Calculations on Co2TiSn(102) surface in P4/mmm (slab: large) with learned potential, on a structure that it relaxed and DFT didn't yield an adsorption energy of H by a learned potential, on a structure that it relaxed and DFT didn't of -0.94 eV, an adsorption energy of N by a learned potential, on a structure that it relaxed and DFT didn't of -1.48 eV and an adsorption energy of H less that of N by a learned potential, on a structure that it relaxed and DFT didn't of 0.54 eV.